Calculated properties

* ScAs3O9 [Cc]: r2SCAN shifted to the HSE06 gap direct absorption edge (α = 1 μm⁻¹) 5.82 eV, theoretical absorption onset energy minus bandgap 0.42 eV, direct absorption edge (α = 10 μm⁻¹) 6.26 eV, absorption coefficient at 589 nm from direct transitions 0.00 per μm, maximum theoretical PV efficiency for a 0.5-micrometer-thick absorber (direct absorption only) 0.0 %
* Ir5NiHf6 [Immm]: r2SCAN average Bader charge of Hf 1.72 e, average Bader charge of Ni -1.09 e, average Bader charge of Ir -1.84 e
* Pt3Ge [C2/m]: r2SCAN ρλ along the worst axis 63.9 ×10⁻¹⁶ Ω m²
* Ir5CoSc6 [Cmmm]: r2SCAN magnitude of the spin contribution to the cobalt magnetic moment in the presence of SOC 1.36 μB, net spin moment with SOC 0.30 μB per formula unit
* MnMoS4 (manganese tetrathiomolybdate) [P-6m2]: r2SCAN+rVV10 magnetic moment 0.00 μ_B/atom
* In4PdY5 [P4/mmm]: r2SCAN ρλ along the worst axis 33.3 ×10⁻¹⁶ Ω m²
* GaIn5Mg6 [C2/m]: r2SCAN plasma frequency ωp 7.77 eV, rms band velocity at the Fermi level 12.1 ×10⁵ m/s, λ × ρ0 10.4 ×10⁻¹⁶ Ω m², lowest plasma frequency ωp 6.86 eV, largest principal value of ωp 8.19 eV, ρ × λ (best axis) 9.60 ×10⁻¹⁶ Ω m²
* PdSr2Sb [P2_1/m], 121Sb Mössbauer spectroscopy: r2SCAN+rVV10 Sb Mössbauer isomer shift with respect to InSb 1.43 mm/s, e²qQ for Sb 3.25 mm/s, antimony electric field gradient (Vzz) -7.40 ×10²¹ V/m², asymmetry parameter of the electric field gradient at Sb 0.12
* In2Li3 [R-3m]: r2SCAN volume-normalized absorption cross section of a small nanosphere in water (400–700 nm) 11 μm²/μm³, volume-normalized absorption cross section of a small nanosphere in water (700–1350 nm) 8.7 μm²/μm³
* Fe4Rb2O7 [P-31m]: r2SCAN+U ΔEf -1.73 eV atom⁻¹
* SnBa2Te5 [Pnma]: HSE06 theoretical band gap 0.20 eV
* CaFe3Ge2 [P63/mmc]: r2SCAN interband contribution to ε2 at 3 eV 9.6, interband contribution to ε2 at 5 eV 6.0
* Np2PbRb3O9 [P-3m1]: r2SCAN magnetic moment 0.00 μ_B/atom
* ZnAu3Sr2 [Fmmm]: r2SCAN ΔEf -0.71 eV atom⁻¹
* BiSr6Sb2I3 [C2/m]: r2SCAN+rVV10 ΔEf -1.54 eV atom⁻¹
* C11H11ClN2O4 [P2_1]: r2SCAN+rVV10 closest H–N contact distance 1.01 Å, closest C–H contact distance 1.08 Å, closest C–O contact distance 1.23 Å, shortest C–C distance 1.39 Å, closest C–Cl contact distance 1.74 Å
* Ti2NiZn2 [P4/nmm]: r2SCAN modulus of rigidity (G) 59.7 GPa, Young's modulus 155 GPa, Poisson's ratio 0.30, density ρ 6.67 g/cm³, incompressibility K 128 GPa, A^U 1.4
* Co3Fe2Si [Cmmm]: r2SCAN atomic volume 11.2 Å^3/atom
* pyrochroite manganese dihydroxide [P-3m1]: HSE06 theoretical band gap 3.51 eV
* Cu2Ba2AsP [P-6m2]: r2SCAN atomic volume 24.2 Å^3/atom
* CPONCl2 [P2_1/c]: r2SCAN+rVV10 number of 2p electrons per nitrogen atom in filled states 4.0, centroid of the occupied N 2p PDOS (E_VBM = 0) -4.78 eV, number of 3p electrons per chlorine atom in filled states 5.2, centroid of the occupied Cl 3p PDOS (E_VBM = 0) -2.66 eV
* Ta2Hf2C3 [C2/m]: r2SCAN atomic volume 13.2 Å^3/atom
* AlPt2HfLa [I-4m2]: r2SCAN number of 5d electrons per lanthanum atom in filled states 2.0, occupied La 5d band center relative to the Fermi level -2.43 eV, number of 4f electrons per lanthanum atom in filled states 0.2, occupied La 4f band center relative to the Fermi level -2.03 eV, number of 5d electrons per hafnium atom in filled states 2.9, occupied Hf 5d band center relative to the Fermi level -2.84 eV
* C15H18O2S [P2_1]: r2SCAN+rVV10 electron effective mass m* 2.20 m_0